Task: estimate the r2SCAN+rVV10 result for C1 Cu1 La1 (No. 12).
Answer: heat of formation -0.2 eV per atom

Task: estimate the r2SCAN result for P1 Pd4 Pt1 Sn1 (No. 25).
Answer: heat of formation -0.5 eV per atom

Task: estimate the r2SCAN result for Eu2PaO4Cl (P4/mmm).
Answer: heat of formation -3.5 eV per atom

Task: estimate the r2SCAN result for L10 TiRh.
Answer: heat of formation -0.8 eV per atom
As measured, TiRh (phase not stated) has a formation enthalpy of -143 kJ/mol (calorimetry at 1400 K, high-temperature mixing calorimetry).

Q: What does r2SCAN give for La7Sn3C2 (I4/mmm)?
A: The heat of formation is -0.7 eV per atom.

Q: What does r2SCAN+D4 give for YTeBr (Pmmn)?
A: The heat of formation is -1.9 eV per atom.

Q: What does r2SCAN+D4 give for α-GeSe?
A: The heat of formation is -0.2 eV per atom.
When GeSe (Pnma) is measured, the formation enthalpy is -50.3 kJ/mol, or -0.26066 eV/atom (298.15 K).

Task: estimate the HSE06+D3 result for HfS2Cl2 (P-1).
Answer: heat of formation -1.6 eV per atom

Task: estimate the r2SCAN result for Lu1 Pd1 (No. 62).
Answer: heat of formation -0.9 eV per atom

Task: estimate the r2SCAN+D4 result for Hg1 O6 Po2 Zn1 (No. 146).
Answer: heat of formation -1.0 eV per atom

Q: What does r2SCAN give for Ge2 O3 Rb2 (No. 199)?
A: The heat of formation is -1.6 eV per atom.

Q: What does r2SCAN give for H1 Li1 O1 (No. 129)?
A: The heat of formation is -1.6 eV per atom.
When it is measured, the formation enthalpy is -487.5 kJ/mol (298 K, reaction-solution calorimetry).

Q: What does HSE06+D3 give for Cl6 Na2 Pd1 (No. 14)?
A: The heat of formation is -1.2 eV per atom.

Task: estimate the r2SCAN result for Co2 Lu1 Tl1 (No. 51).
Answer: heat of formation -0.1 eV per atom

Q: What does r2SCAN+U give for pyrochlore Tl2Mn2O7?
A: The heat of formation is -1.4 eV per atom.

Q: What does r2SCAN give for Ge2 K1 N3 (No. 36)?
A: The heat of formation is -0.3 eV per atom.